Simulation summary

spinel AgIn5S8, (310) surface by r²SCAN+rVV10 (remark: perhaps lowered by a distortion) → surface energy 0.65 J m⁻²
infinite-layer barium cuprate, (110) surface by DFT-r2SCAN → surface energy 0.83 J m⁻²
MgCdBe2Se4 (space group I-42m), (103) surface by r²SCAN+rVV10 → surface energy 0.69 J m⁻²
HfW7 (space group Im-3m), (321) surface by DFT-r2SCAN → surface energy 3.53 J m⁻²
Sr14Nb6O29 (space group P1), (11-2) surface by r²SCAN+rVV10 (remark: perhaps lowered by a distortion) → surface energy 1.01 J m⁻²
vanadium dioxide (space group C2), (010) surface by DFT-r2SCAN → surface energy 0.83 J m⁻²
perovskite lutetium nickelate (space group Pnma), (11-3) surface by DFT-r2SCAN → surface energy 1.53 J m⁻²
Te2Se3Br (space group P-1), (02-1) surface by r²SCAN+rVV10 → surface energy 0.23 J m⁻²